compound & space group & functional & result \\
\hline
C$_{15}$H$_{13}$N$_3$O$_5$ & P-1, triclinic & r2SCAN+rVV10 & electron density of states mass 10 m_e; effective density of conduction states at 300 K 8.4e+20 per cm³; distance to the next conduction band 0.01 eV; hole mass 14 m_e; hole density of states mass 9.6 m_e; effective density of valence states at 300 K 7.5e+20 per cm³ \\
C$_{17}$H$_{13}$Cl$_2$NO$_4$ & P-1, triclinic & r2SCAN+rVV10 & electron density of states mass 9.1 m_e; effective density of conduction states at 300 K 6.8e+20 per cm³; distance to the next conduction band 0.01 eV; hole mass 16 m_e; hole density of states mass 11 m_e; effective density of valence states at 300 K 9.2e+20 per cm³ \\
La$_2$TeS$_2$ & P-3m1, trigonal & r2SCAN+rVV10 & electron density of states mass 1.0 m_e; effective density of conduction states at 300 K 2.7e+19 per cm³; distance to the next conduction band 0.85 eV; hole mass 0.73 m_e; hole density of states mass 0.67 m_e; effective density of valence states at 300 K 1.4e+19 per cm³ \\
AmRb$_2$Br$_6$ & C2/m, monoclinic & r2SCAN+rVV10 & electron density of states mass 3.4 m_e; effective density of conduction states at 300 K 1.5e+20 per cm³; distance to the next conduction band of its spin 0.05 eV; distance to the conduction bottom of the other spin 2.55 eV; hole mass 1.9 m_e; hole density of states mass 1.7 m_e \\
C26H32Cl2N4NiO2 & P-1 & r2SCAN+rVV10 & electron density of states mass 6.8 m_e; effective density of conduction states at 300 K 4.4e+20 per cm³; distance to the next conduction band of its spin 0.38 eV; distance to the conduction bottom of the other spin 0.85 eV; hole mass 2.7 m_e; hole density of states mass 2.8 m_e \\
ScAgRa$_2$O$_4$ & P4/mmm, tetragonal & r²SCAN & electron density of states mass 4.6 m_e; effective density of conduction states at 300 K 2.5e+20 per cm³; distance to the next conduction band 1.08 eV; hole mass 1.3 m_e; hole density of states mass 2.0 m_e; effective density of valence states at 300 K 7.3e+19 per cm³ \\
pyrochlore V$_2$Lu$_2$O$_7$ & Fd-3m, cubic & r2SCAN+U & electron density of states mass 0.57 m_e; effective density of conduction states at 300 K 1.1e+19 per cm³; distance to the next conduction band of its spin 0.00 eV; distance to the conduction bottom of the other spin 1.00 eV; hole mass 6.3 m_e; hole density of states mass 15 m_e \\
C$_{10}$H$_{12}$INO$_6$S & P1, triclinic & r2SCAN+rVV10 & electron density of states mass 7.0 m_e; effective density of conduction states at 300 K 4.7e+20 per cm³; distance to the next conduction band 0.03 eV; hole mass 21 m_e; hole density of states mass 10 m_e; effective density of valence states at 300 K 8.4e+20 per cm³ \\
CaTi3O(PO4)3 & P21/m & r2SCAN+U & electron density of states mass 5.0 m_e; effective density of conduction states at 300 K 2.8e+20 per cm³; distance to the next conduction band of its spin 0.28 eV; distance to the conduction bottom of the other spin 0.59 eV; hole mass 13 m_e; hole density of states mass 5.4 m_e \\
NaSrAlH6 & F-43m & r²SCAN & electron density of states mass 1.1 m_e; effective density of conduction states at 300 K 3e+19 per cm³; distance to the next conduction band 1.83 eV; hole mass 0.69 m_e; hole density of states mass 1.5 m_e; effective density of valence states at 300 K 4.5e+19 per cm³ \\
BeNaF$_3$ & C2/c, monoclinic & r²SCAN & electron density of states mass 0.62 m_e; effective density of conduction states at 300 K 1.2e+19 per cm³; distance to the next conduction band 3.09 eV; hole mass 7.9 m_e; hole density of states mass 17 m_e; effective density of valence states at 300 K 1.8e+21 per cm³ \\
Cd$_2$OsH$_6$ & Fm-3m, cubic & r²SCAN & electron density of states mass 1.5 m_e; effective density of conduction states at 300 K 4.6e+19 per cm³; distance to the next conduction band 1.69 eV; hole mass 3.7 m_e; hole density of states mass 26 m_e; effective density of valence states at 300 K 3.4e+21 per cm³ \\
TaNaK$_2$Te$_4$ & I-42m, tetragonal & r2SCAN+rVV10 & electron density of states mass 0.90 m_e; effective density of conduction states at 300 K 2.2e+19 per cm³; distance to the next conduction band 0.02 eV; hole mass 0.68 m_e; hole density of states mass 1.3 m_e; effective density of valence states at 300 K 3.6e+19 per cm³ \\
NpScYO$_6$ & P-31c, trigonal & r²SCAN & electron density of states mass 17 m_e; effective density of conduction states at 300 K 1.8e+21 per cm³; distance to the next conduction band of its spin 0.00 eV; distance to the conduction bottom of the other spin 0.09 eV; hole density of states mass 30 m_e; effective density of valence states at 300 K 4.1e+21 per cm³ \\
CaFr$_2$H$_4$ & I4/mmm, tetragonal & r²SCAN & electron density of states mass 1.9 m_e; effective density of conduction states at 300 K 6.5e+19 per cm³; distance to the next conduction band 0.85 eV; hole mass 1.1 m_e; hole density of states mass 3.0 m_e; effective density of valence states at 300 K 1.3e+20 per cm³ \\
SrGeO$_3$ & P2$_1$2$_1$2$_1$, orthorhombic & r²SCAN & electron density of states mass 0.42 m_e; effective density of conduction states at 300 K 6.8e+18 per cm³; distance to the next conduction band 1.06 eV; hole mass 4.7 m_e; hole density of states mass 9.6 m_e; effective density of valence states at 300 K 7.5e+20 per cm³ \\
MoMgNaF$_6$ & P-31c, trigonal & r2SCAN+U & electron density of states mass 1.5 m_e; effective density of conduction states at 300 K 4.7e+19 per cm³; distance to the next conduction band of its spin 0.02 eV; distance to the conduction bottom of the other spin 0.00 eV; hole density of states mass 36 m_e; effective density of valence states at 300 K 5.4e+21 per cm³ \\
RhTeBr & P3m1, trigonal & r2SCAN+rVV10 & electron density of states mass 1.6 m_e; effective density of conduction states at 300 K 5.2e+19 per cm³; distance to the next conduction band 0.43 eV; hole mass 1.5 m_e; hole density of states mass 5.0 m_e; effective density of valence states at 300 K 2.8e+20 per cm³ \\
Fe$_2$SrCsBr$_8$ & P-1, triclinic & r2SCAN+U+rVV10 & electron density of states mass 8.6 m_e; effective density of conduction states at 300 K 6.3e+20 per cm³; distance to the next conduction band of its spin 0.03 eV; hole mass 43 m_e; hole density of states mass 11 m_e; effective density of valence states at 300 K 9e+20 per cm³ \\
W$_2$BiErO$_9$ & Pnma, orthorhombic & r²SCAN & electron density of states mass 1.9 m_e; effective density of conduction states at 300 K 6.8e+19 per cm³; distance to the next conduction band 0.00 eV; hole mass 4.2 m_e; hole density of states mass 6.7 m_e; effective density of valence states at 300 K 4.4e+20 per cm³ \\
KMnO4 & Pnma & r²SCAN & electron density of states mass 11 m_e; effective density of conduction states at 300 K 9.2e+20 per cm³; distance to the next conduction band 0.00 eV; hole mass 5.6 m_e; hole density of states mass 10 m_e; effective density of valence states at 300 K 8.5e+20 per cm³ \\
C$_{12}$H$_{19}$Cl$_3$O$_2$ & P2$_1$, monoclinic & r2SCAN+rVV10 & electron density of states mass 11 m_e; effective density of conduction states at 300 K 8.8e+20 per cm³; distance to the next conduction band 0.00 eV; hole mass 26 m_e; hole density of states mass 17 m_e; effective density of valence states at 300 K 1.7e+21 per cm³ \\
PtCeSr$_2$O$_6$ & P2$_1$/c, monoclinic & r²SCAN & electron density of states mass 46 m_e; effective density of conduction states at 300 K 7.7e+21 per cm³; distance to the next conduction band 0.00 eV; hole mass 2.6 m_e; hole density of states mass 5.7 m_e; effective density of valence states at 300 K 3.4e+20 per cm³ \\
C$_{24}$H$_{24}$MnN$_2$O$_8$ & P-1, triclinic & r2SCAN+rVV10 & electron density of states mass 6.8 m_e; effective density of conduction states at 300 K 4.4e+20 per cm³; distance to the next conduction band of its spin 0.00 eV; distance to the conduction bottom of the other spin 0.01 eV; hole mass 27 m_e; hole density of states mass 8.5 m_e \\